| Compound | Space group | Case | Theory | Result |
|---|---|---|---|---|
| ReW3Zr2 | R-3m, No. 166 | (20-25) surface | DFT-LDA | WF 4.1 eV |
| Pd2Er2O7 pyrochlore | - | - | the study of doping limits (r2SCAN, against HSE06's band edges) | p-type Fermi-level pinning energy above the valence-band maximum 0.51 eV |
| Cd3NaO4 | Cmmm, No. 65 | neutral V_{O} center | r2SCAN with the RPA's correction | O vacancy formation energy with RPA correction -0.22 eV |
| AlZnCsF6 | Imma, No. 74 | - | r2SCAN+rVV10 | formation energy per atom -3.4 eV atom⁻¹ |